Simulation summary

formula & symmetry & method & mixing energy relative to GaAl$_3$N$_4$ and GaIn$_3$N$_4$ in the Pmn21 structure [meV per atom] \\
\hline
GaAlIn2N4 & Pc & BEEF-vdW & 8.232 \\